First-principles data

## SbSCl [Pnma]
r2SCAN+rVV10 results
electric field gradient (EFG) Vzz at antimony nuclei: -23.8 ×10²¹ V/m²
electric field gradient asymmetry η at the antimony nucleus: 0.17
absolute value of the nuclear quadrupole coupling constant of antimony: 313 MHz
highest zero-field quadrupole resonance frequency of the Sb nuclei: 93.2 MHz
electric field gradient (EFG) Vzz at sulfur nuclei: 5.86 ×10²¹ V/m²
electric field gradient asymmetry η at the sulfur nucleus: 0.91

## Y2Ag3GeTe6 [C2/m]
r2SCAN+rVV10 results
electric field gradient (EFG) Vzz at yttrium nuclei: -1.10 ×10²¹ V/m²
electric field gradient asymmetry η at the yttrium nucleus: 0.79
electric field gradient (EFG) Vzz at germanium nuclei: 3.19 ×10²¹ V/m²
electric field gradient asymmetry η at the germanium nucleus: 0.02
absolute value of the nuclear quadrupole coupling constant of germanium: 15.1 MHz
highest zero-field quadrupole resonance frequency of the Ge nuclei: 2.52 MHz